First-principles data

Compound, Symmetry, System, Method, Remark, Result, observed
Ti3SiN2, P63/mmc, "neutral O interstitial, 48-atom cell, from the pure elements", r2SCAN+rVV10, -, formation energy -2.46 eV, -
HfRhAs, P-62m, -, r2SCAN, -, formation energy -1.00 eV per atom, -
RbLi2AcSb2, "C2/m, monoclinic", -, HSE06, -, bulk modulus 25 GPa, -
V5MnRu4 (101), "P4/mmm, tetragonal", 11.5 Å thick film, r2SCAN, -, work function 3.96 eV, -
Ta4Ir5, I4/mmm, "Ag substituting for Ir (next to 6 Ir and 6 Ta), 1 in 15", r2SCAN, -, substitution energy 2.66 eV, -
Pt12GaSn3, "P4/mmm, tetragonal", "neutral missing Pt atom (VPt) (site 5 of 5), supercell size: 32 atoms", r2SCAN, -, mean outward shift of the defect site's first shell of neighbours -0.032 Å; largest shift of a host atom 0.149 Å, -
Cs2VCl4Br2 (100), "I4/mmm, tetragonal", 11.0 Å thick film, HSE12s, -, largest spin moment on one atom 1.040 μB, -
Ni2Ag2Cu2Al9, "P3m1, trigonal", -, r2SCAN, -, lattice constant a 4.168 Å; lattice constant c 15.14 Å, -
La5RuSn2, -, "slab cut parallel to the (010) plane, ~12 Å thick, indexed on the ordered crystal's axes, outermost La replaced by Lu", PBEsol, -, density of states within about 0.2 eV of the Fermi level 0.988 states/eV per atom, -
TlAgAlF5, "Imm2, orthorhombic", -, rev-vdW-DF2, doubtful: the cell and its end members may not have kept one structure, energy of mixing from Tl2AlF5 and Ag2AlF5 in the I4mm structure 16.09 meV/atom, -
SrAuCuSi2 (100), "I-4m2, tetragonal", 8.5 Å thick film, LDA, doubtful: it includes the strain energy of another functional's geometry, surface energy 1.19 J/m², -
ordered Mg0.2Hg0.8Se (100), "I-4m2, tetragonal", 4.3 Å thick film, PBEsol, -, surface energy 0.20 J/m², -
Cd4SnS4Se, "R3m, rhombohedral", -, PBEsol, -, volume 20.9 Å³ per atom, -
LiFeCl4, "I-4, tetragonal", -, PET-OMat-S (machine-learned potential), doubtful: it relaxed to a cell whose proportions differ from the given one's by over 8%, lowest optical phonon at the zone centre (negative if imaginary) 49.61 cm⁻¹, -
PtAg3, Pm-3m, "Bi substituting for Pt, 1 in 8", r2SCAN+D3(BJ), -, substitution energy 0.36 eV, -
SnHfNb2S8, "P2/m, monoclinic", -, optB86b-vdW, -, density of states within about 0.4 eV of the Fermi level 0.430 states/eV per atom, -
BaAu2GeTe4, "I222, orthorhombic", -, HSE06, -, calculated smallest direct gap 0.588 eV, -
Cd3Hg2Se2Te3, "Cm, monoclinic", "neutral missing Cd atom (VCd) (next to 1 Se and 3 Te), vs. pure elements, 30 atoms/cell", HSE06, doubtful: it includes the strain energy of another functional's geometry, formation energy 3.49 eV, -
LaTiPO, "P4/nmm, tetragonal", "S-for-P substitution (SP), 1/8 substitution", HSEsol, -, density of states within about 0.4 eV of the Fermi level 0.304 states/eV per atom, -
Bi2Te3 (bismuth telluride), "Pnma, orthorhombic", "freestanding sheet, 1L", TM, -, ionization energy 5.26 eV, Bi2Te3 (R-3m): ionisation energy 5.3 eV (photoemission threshold)
CoCuSnBi, P3m1, "(11-20) surface, 6.1 Å film", r2SCAN+rVV10, -, surface energy 1.27 J/m², -
YIr2GaSi, "P4/nmm, tetragonal", "Lu-for-Y substitution (LuY), 1/8 substitution", PET-MAD-S 1.6 (machine-learned potential), -, substitution energy 0.28 eV, -
MgCu2SiS2Se2 (110), "Fmm2, orthorhombic", 13.8 Å thick film, N12-SX, -, electron affinity 3.88 eV, -
A15 niobium-germanium, -, "Zn-for-Ge substitution (ZnGe), 1/8 substitution", PBEsol, -, density of states within about 0.4 eV of the Fermi level 1.121 states/eV per atom, -
Li2AlPt3Pd6, "C2/m, monoclinic", -, r2SCAN-L, -, density of states within about 0.4 eV of the Fermi level 0.784 states/eV per atom, -
CuPt-ordered InP0.5As0.5, "R3m, rhombohedral", -, PBEsol, -, volume 26.6 Å³ per atom, -
KV2Br2Cl4, "C2, monoclinic", -, LDA, -, magnetic moment 0.56 μB per atom, -
CaZnSbH, R3m, "Sn substituting for Sb, 1 in 8", r2SCAN, "doubtful: the moment doesn't fit the electron count, so bands are partly filled on this k-mesh", calculated gap between filled and empty levels 0.000 eV, -
MgSc2Ni (110), "P4/mmm, tetragonal", 4.5 Å thick film, HSE06, doubtful: it includes the strain energy of another functional's geometry, surface energy 1.13 J/m², -
AuCoF6, -, "neutral F vacancy (site 2 of 3) in a sheet, 32-atom cell, from the pure elements", r2SCAN, -, formation energy 2.24 eV, -
CaMgS2, Cmcm, "(001) surface, 8.2 Å film", rSCAN, -, calculated band gap 3.68 eV, -
Cd4Hg2SeTe5, "P3m1, trigonal", -, HSE06, -, calculated widest gap near the Fermi level 0.710 eV; calculated gap between filled and empty levels 0.710 eV, -